Computed values

Crystal; Symmetry; System; Theory; Remark; Result; experiment
Mg4Bi6O13; Amm2; -; HISS; -; theoretical minimum direct energy gap 3.708 eV; -
rock-salt barium selenide; Fm-3m; -; B3PW91; -; theoretical minimum direct energy gap 3.496 eV; smallest direct gap 3.66 eV (NaCl type, single crystal, 2 K, direct gap at X point)
AgZnCl3; Cmc21; -; HSE06+D3(BJ); -; volume per atom 24 Å³ per atom; -
ErMnNi4; F-43m; -; r²SCAN; -; magnetic moment per atom 1.4 μB per atom; -
WNb2Mo3; Cmmm; -; HSE06; -; theoretical E_gap 0.0 eV; -
TiV2MoN4; P3m1; -; PET-OMat-S (machine-learned potential); -; "G_VRH 225.7 GPa; VRH Young's modulus 546.6 GPa; C11 571.0 GPa; C12 144.5 GPa; C13 169.4 GPa; C33 758.7 GPa"; -
Nb8Sn; Fmmm; -; r²SCAN; without LO-TO splitting; ω_max(Γ) 221 cm^-1; -
Zr3BN; R-3; cell parameters taken from Zr3CN; LDA; -; density of states within about 0.2 eV of the Fermi energy 0.665 states/eV per atom; -